DFT results

With DFT (r2SCAN), we obtain for Ca interstitial in a-SiOCN with 11% H (net charge 0, mean of per-cell minimum-energy sites) (remark: this method missed its lab check; the glass is a bond-switching model) a distance from Ca to its nearest atom of 2.26 Å.